## β-gallium oxide (C2/m, no. 12), defect pair of the Ga vacancy and O-site S (VGa–SO), on the 4-fold O-coordinated Ga site (mean Ga–O 1.84 Å) and the 4-fold Ga-coordinated O site (mean O–Ga 2.01 Å), magnetic moment 1 μB in the +2 charge state and 0 μB in the +1 state, metastable configuration for charges +2 and +1
HSE06 results
remark: it has rearranged away from the named sites; one charge is never the lowest (negative U); the same atoms are lower as another defect
(2+/+) thermodynamic transition level above the valence band edge: 1.66 eV
(2+/+) thermodynamic transition level below the conduction band edge: 2.55 eV

## amorphous phase of As2Se3, reaction As-Se + H2 → As-H + H-Se of one molecule with one As-Se bond, for cleavage of one 2.67 Å bond selected for a low transition-state energy, where the attacked As has 3 Se neighbors and the departing Se has 2 As neighbors, with an As–Se–As angle of 108°
r2SCAN on r2SCAN+rVV10 geometries results
remark: the same calculation in r2SCAN+rVV10 missed its lab check on reaction energies; a learned potential made the glass
energy change on reaction, starting from the free gas and the gas-free glass (negative when favoured): 0.71 eV

## zinc-blende cadmium telluride (F-43m, no. 216), defect pair of Cd-site Na and Cd-site In (NaCd–InCd), charge 0, atom: Na with 4 Te at 2.94 to 2.98 Å, part of the defect
r2SCAN ΔSCF results
remark: such values missed their lab check, which had only other elements
Na 1s core-level binding energy shift relative to substitutional Na on the Cd site in charge state -1: 0.31 eV
initial-state term of ΔE_B(Na 1s) (reference: Na on the Cd site, defect charge -1): 0.31 eV
Na 1s XPS shift due to final-state effects (referenced to sodium substituting for cadmium in the -1 charge state): 0.00 eV

## diffusion of the Al vacancy along the coincidence interface of NiAl(110) with N-terminated wurtzite AlN(000-1), surface cell ratio 8:11, misorientation 12.4°, ε1 = 3.7% and ε2 = -2.7% in AlN
RPBE results
remark: the same calculation in r2SCAN missed its lab check; an idealized interface
E_seg relative to the same defect in bulk NiAl (negative = bound): -1.50 eV

## gaseous TeMe(NEt2), name: (diethylamido)(methyl)tellurium
CCSD(T)//ωB97X-D3(BJ) results
remark: not checked against measurements
vertical ionization energy: 7.73 eV
electron affinity (adiabatic, anion in loosely held pieces): 0.35 eV
vertical detachment energy (VDE) of the anion as a loosely bound fragment complex: 2.08 eV

## non-crystalline In–Ga–Zn oxide with [In]:[Ga]:[Zn] = 1:4:1, O atom (bonded to 3 Ga; 3.07 Å from the defect) at an O vacancy (charge +2; the missing O was bonded to 1 In and 2 Ga; nearest metals Ga at 2.1 Å, In at 2.1 Å, Ga at 2.6 Å, Ga at 3.0 Å and In at 3.5 Å)
r²SCAN results
remark: such values missed their lab check; a learned potential made the glass
¹⁷O quadrupole coupling constant (C_Q): 6.73 MHz
asymmetry parameter of the nuclear quadrupole interaction: 0.12

## reaction Ru(C6H6)(chd)* → Ru(chd)* + C6H6* on Al-terminated RuAl(100) precovered with 4.3 C2H5 per nm², 1.61 nm² cell, chd: 1,3-cyclohexadiene
harmonic transition-state theory on optB88-vdW//rev-vdW-DF2 results
remark: the same calculation in rev-vdW-DF2 missed its lab check on clean surfaces' barriers; the barrier may be too high, as the path starts above the reactants' lowest state; the saddle has no imaginary mode on a rigid slab; may be too fast, as any rise to the separated fragments isn't counted
log10(k_f/s⁻¹) at 200 °C: -7.3
log10(k_f/s⁻¹) at 300 °C: -4.0
log10(k_f/s⁻¹) at 400 °C: -1.7
common logarithm of the reaction probability per surface collision from the gas phase at 300 °C, layer blocking not included: -15.5

## reaction Al(CH3CH(CH2)CH3)3* → Al(CH3CH(CH2)CH3)2* + CH3CH(CH2)CH3* on Al/Ni-terminated NiAl(110) precovered with 1.8 CH3CH(CH2)CH3 per nm², in-plane cell area 1.64 nm²
harmonic transition-state theory on r2SCAN+rVV10//rev-vdW-DF2 results
remark: the same calculation in rev-vdW-DF2 missed its lab check on clean surfaces' barriers; may be too fast, as any rise to the separated fragments isn't counted
common logarithm of the reaction probability per surface collision from the gas phase at 300 °C, layer blocking not included: 0.0

## gas-phase dissociative ionization e⁻ + TiH(iPr)3 → TiH(iPr)2 + iPr⁺ + 2 e⁻
B2GP-PLYP-D3(BJ)//ωB97X-D3(BJ) results
remark: not checked against measurements
minimum energy thermochemically required for the reaction at 0 K: 9.85 eV

## hydroxylated In2O3 (bixbyite) (111), 3.4 bridging OH/nm^2, reaction O-H* + GaCl3 → O-GaCl2* + HCl (first ligand exchange), A = 1.78 nm² per surface cell
ωB97M-V//r2SCAN+rVV10 results
remark: not checked against measurements
energy of adsorption before reaction, with negative values for bound states: -2.73 eV

## CoCl adsorbed on Co/Si-terminated CoSi(100) precovered with 6.8 CH3 per nm², 1.17 nm² cell
r2SCAN+rVV10//rev-vdW-DF2 results
remark: the same calculation in rev-vdW-DF2 missed its lab check on clean surfaces; the energy of spin polarization is rev-vdW-DF2's; the layer rearranges into a higher form than its reference, and a lower one may exist; the slab's lower magnetic state isn't used
formation energy w.r.t. Co(s) + HCl(g) + H2(g): -0.54 eV
ΔΔE_ads vs. clean surface (positive = weaker binding): 0.13 eV

## pristine Ir(111) slab, band of the C-H stretch of CH3 bonded to N (the higher in wavenumber of 2 such; 2 modes per cell) at the reacting site after the step SiMe3* → SiMe2* + Me* (earlier: SiMe3(NMe2) dissociates at its bond to NMe2), in-plane cell area of 1.0 nm²
rev-vdW-DF2 results
remark: such values missed their lab check in r2SCAN+rVV10; the product may have lower forms
ω_harm (intensity-weighted mean): 2925 cm-1

## MoCo2B4 (Immm, no. 71), monocrystalline with (100) top facet, current flow along [010], zero surface specularity
r2SCAN + a Boltzmann size-effect model results
remark: not checked against measurements; its bulk resistivity comes from a calculation that missed its lab check
electrical resistivity as a 5 nm thin film at 295 K: 17.5 micro-ohm cm
electrical resistivity as a 10 nm thin film at 295 K: 13.3 micro-ohm cm
electrical resistivity as a 20 nm thin film at 295 K: 11.1 micro-ohm cm

## Ru (P63/mmc), randomly placed In atoms on Ru sites, 12.0 per 100 lattice sites
PBEsol results
typical In–In nearest-neighbor distance: 2.81 Å
typical separation of In from its nearest Ru neighbour: 2.68 Å
typical Ru–Ru nearest-neighbor distance: 2.59 Å

## wurtzite AlN (P63mc), B on Al's site next to Mg on Al's site, charge 0, spin 1/2, about Cs symmetry, nucleus: Al with 4 N at 1.89 to 1.90 Å, 4.6 Å from the atom with the most spin, mean of 2 alike
DD-PBE0 on HSE06 geometries results
quadrupole coupling constant C_Q(²⁷Al): 1.03 MHz
spin-up minus spin-down electron count in the atom's Voronoi cell: 0.004 electrons

## amorphous gallium zinc oxide with an atomic Ga:Zn ratio of 1:5, Zn atom (neighbours O at 1.93, 2.08 and 2.09 Å; H at 1.63 and 2.19 Å; nearest metal Zn at 2.72 Å; 1.63 Å from the defect) at an O vacancy holding two H (charge 0; as two H on metals; the missing O was bonded to 4 Zn; nearest metals Zn at 2.0 Å, Zn at 2.1 Å, Zn at 2.4 Å, Zn at 2.8 Å and Zn at 2.9 Å)
HSE06 on r2SCAN geometries results
remark: such values missed their lab check; a learned potential made the glass; includes a lasting rearrangement of the glass
⁶⁷Zn quadrupole coupling constant (C_Q): -23.0 MHz
asymmetry parameter of the nuclear quadrupole interaction: 0.75

## S substituting for Si at the (101) twin boundary in MnP-type NiSi, substituting for Si 2.6 Å from the boundary plane, one solute atom per 1.01 nm²
r²SCAN results
remark: not checked against measurements
segregation energy E_seg (zero: solute substituting in bulk NiSi, negative: bound): -0.32 eV

## Mo3Al (Pm-3n, no. 223), unsupported 1.42-nm-thick nanosheet with (100) faces, made, slab of 11 atomic layers ending in aluminum/molybdenum planes on both sides
r²SCAN results
geometry-optimised interlayer separation (layers 1 and 2 from the top): 1.021 Å
geometry-optimised interlayer separation (layers 2 and 3 from the top): 1.373 Å
geometry-optimised interlayer separation (layers 3 and 4 from the top): 1.189 Å

## N on Si's site near the interface of pseudomorphic Si0.75Ge0.25 on Si(001), 2.4 Å into the Si0.75Ge0.25 from interface 1, at a site bonded to 4 Si
TASK results
remark: one site in one model; the same calculation in HSE06 missed its lab check
ε(0/-1) − E_VBM, Si0.75Ge0.25: 0.51 eV

## an As dangling bond (backed by one Al, one Ga and one In) near the interface of Al2O3 on As-terminated In0.5Ga0.5As(001), 1.1 Å into the In0.5Ga0.5As from interface 1, the upper As-terminated (001) face of In0.5Ga0.5As against Al2O3, total charge 0, reaction: among the atoms of As-H + HF, a step that breaks As-H, Al-O and F-H and forms As-As, O-Al, O-Al, Al-O, Al-O and H-H
RPBE results
remark: one path at one site in one model; an end point may not be fully relaxed; may include a change elsewhere in the stack; not checked against measurements
reaction energy (negative = exothermic): -1.61 eV

## excess hydrogen atom in a-Cu60Zr40, one amorphous cell, bottleneck saddle of the minimum-barrier percolation path, Cu 1.62 Å, Zr 1.97 Å, Zr 1.98 Å, Zr 2.46 Å nearby, zero-point energy excluded
RPBE on rescaled r2SCAN geometries results
remark: the same calculation in r2SCAN missed its lab check on diffusion barriers; for H in metallic glasses such barriers are mostly above the measured ones; a learned potential made the glass
permeation activation energy E_P per atom with respect to H2 gas: 0.09 eV
activation energy of the diffusion coefficient: 0.75 eV

## PF3-precovered Rh(111) (3.0 PF3 per nm²) with adsorbed CH2OH, in-plane cell area 1.01 nm²
rev-vdW-DF2 results
q_Bader(ads): -0.03 e
change in work function due to adsorption: -0.32 eV
top harmonic vibrational frequency of the adsorbed species: 3543 cm-1

## reaction 3 MoO2Cl2(g) + 4 NH3(g) → Mo(s) + 2 MoOCl3(g) + 2 H2(g) + 2 N2(g) + 4 H2O(g)
ωB97M-V with measured sublimation enthalpies results
remark: this method missed its lab check
reaction enthalpy at 298 K: 0.54 eV

## zincite (zinc oxide), N interstitial (N_i), charge state +1, 2 unpaired electrons, free-carrier scattering neglected, defect concentration 1 × 10²⁰ cm⁻³, T = 300 K, RTA
PBEsol (partly with r2SCAN force constants) + T-matrix and Boltzmann transport results
remark: the same calculation in r2SCAN missed its lab check on dopants that give free carriers; the defect's scattering is probably a little low; leaves out scattering by the defect's spin or reorientation; from a small supercell, whose images affect the defect strongly
phonon frequency at 50% thermal conductivity accumulation: 1.8 THz
phonon MFP Λ at κ_cum/κ_L = 50%: 150 nm

## reaction CuI* → Cu* + I* on Al-terminated θ-CuAl2(001) precovered with 15.7 Al per nm², in-plane cell area 1.46 nm²
harmonic transition-state theory on rev-vdW-DF2 results
remark: this method missed its lab check on clean surfaces' barriers; the surface itself rearranges; it may split as it lands
log10(k_f/s⁻¹) at 200 °C: 11.8
log10(k_f/s⁻¹) at 300 °C: 11.8
log10(k_f/s⁻¹) at 400 °C: 11.9

## gas-phase ligand exchange Ta(N(CH3)2)5 + AlH(CH3)2 → TaH(N(CH3)2)4 + Al(N(CH3)2)(CH3)2
r2SCAN-D4//ωB97X-D3(BJ) results
remark: not checked against measurements
ΔH of reaction at 298 K: -31.4 kJ mol⁻¹

## corundum (alumina), defect pair of Al-site Mg and Al-site Ca (MgAl–CaAl), charge -1, spin 1/2, about C1 symmetry, nucleus: O with 3 Al at 1.85 to 1.97 Å and 1 Mg at 2.21 Å, 2.16 Å from the atom with the most spin
HSE06 results
isotropic part of the ¹⁷O hyperfine tensor: -64.4 MHz
electron–nuclear dipolar coupling constant T for ¹⁷O (A∥ = A_iso + 2T): -71.6 MHz
e²qQ/h for ¹⁷O: -6.88 MHz
nuclear quadrupole coupling asymmetry η: 0.37
spin-up minus spin-down electron count in the atom's Voronoi cell: 0.432 electrons
atomic s spin population ρ_s (PAW sphere): 0.011 electrons

## an As vacancy with added 2 H near the interface of Al2O3 on As-terminated GaAs(001), 0.7 Å into the GaAs from interface 1, the upper As-terminated (001) face of GaAs against Al2O3
HISS results
remark: one site in one model; includes a wider rearrangement of the stack; the defect moves or rebonds away from this site; not checked against measurements
reaction energy ΔE of passivation by atom exchange with H2 molecules, for a Fermi level in the middle of the GaAs band gap (ΔE < 0 if exothermic): -1.15 eV

## amorphous Ga-Zn oxide (Ga:Zn = 2:1), Zn atom (neighbours O at 1.87, 1.91, 2.03 and 2.05 Å; nearest metal Zn at 2.72 Å; 6.49 Å from the defect) at an O vacancy holding one H (charge 0; as H on metal; the missing O was bonded to 2 Ga and 1 Zn; nearest metals Ga at 1.8 Å, Ga at 1.9 Å, Zn at 3.3 Å, Ga at 3.3 Å and Ga at 3.3 Å)
r²SCAN results
remark: a learned potential made the glass; the structure isn't a minimum in HSE06; it may ionize in a larger cell; this form is never the stable one in HSE06
s contribution to the local spin moment in the PAW sphere: 0.003 electrons
p-projected spin density integrated over the atomic PAW sphere: 0.002 electrons
net spin of d character in the atom's projector augmented-wave sphere: 0.001 electrons

## 4H-silicon carbide, defect pair of C-site Cl and Si-site Al (ClC–AlSi), 4H polytype, charge -1, spin 1/2, on the hexagonal site of C and the quasi-cubic site of Si, about C1 symmetry, nucleus: Al with 3 C at 1.92 to 1.93 Å and 1 Cl at 2.25 Å, part of the defect, 3.8 Å from the atom with the most spin
HSE06 results
remark: the isotropic part lacks core polarization
isotropic hyperfine parameter a for ²⁷Al: 0.24 MHz
b(²⁷Al) = (A_∥ − A_iso)/2: 0.16 MHz

## non-crystalline In–Ga–Zn oxide with [In]:[Ga]:[Zn] = 1:3:2, O atom (bonded to 1 Ga and 2 Zn; 3.04 Å from the defect) at an O vacancy with one H 3.9 Å away (charge -1; as H on metal; the missing O was bonded to 2 Ga and 1 Zn; the metals nearest to the vacant site are Zn at 1.2 Å, Ga at 1.8 Å, Ga at 2.2 Å, Zn at 3.1 Å and Zn at 3.6 Å)
r²SCAN results
remark: such values missed their lab check; a learned potential made the glass; metals trap two of the electrons, and in HSE06 such forms are almost never as stable as charge +1; includes a lasting rearrangement of the glass
¹⁷O quadrupole coupling constant (C_Q): 4.19 MHz
asymmetry parameter of the nuclear quadrupole interaction: 0.65

## a free-standing (010) film of 6 cation layers cut from polar orthorhombic (Pca21) HfO2, polar axis c, 2×1 cell, bare, doped with 1 Al for Hf and 1 interstitial H per 53 Å² cell, dopants in the middle layers
r2SCAN on r2SCAN+rVV10 geometries results
remark: not checked against measurements; its sign can depend on which middle layer the dopants took
dopant-induced change in the vacuum energy difference across the slab (surface with higher E_vac before doping minus the opposite surface): -0.55 eV